We ran PBEsol on r2SCAN geometries on Ir-site Re in amorphous Ir45Ta55 (mean over sites) (remark: not checked against measurements; a learned potential made the glass; only 2 sites gave a value; sites were chosen for an easy hop of the host's atom) and found that its solute–vacancy binding energy for an adjacent Ir vacancy (positive = attraction) is -0.05 eV and its vacancy exchange barrier with a neighboring Ir vacancy is 1.09 eV.